{"compound": "cubic V3Sn(110)/orthorhombic BaTiO3(010) interface", "method": "r²SCAN+rVV10", "remark": "this method failed a lab check: work of separation", "work of separation [J/m²]": 2.43}
{"compound": "orthorhombic CuMg2AlS4", "space_group": "Pmn21", "method": "r2SCAN", "formation energy [eV per atom]": -1.30}
{"compound": "AgTaO3/LaAl0.25Sc0.75O3 on LaAl0.25Sc0.75O3(001)", "method": "a dielectric-dependent hybrid+SOC", "hole barrier from the first layer into the second [eV]": 0.609, "computed first layer's gap [eV]": 3.23, "computed second layer's gap [eV]": 6.28}
{"compound": "fcc Pt(110)/cubic MgAl2O4(110) interface", "method": "r²SCAN+rVV10", "shortest distance across [Å]": 2.01, "interface dipole [eV]": 0.482}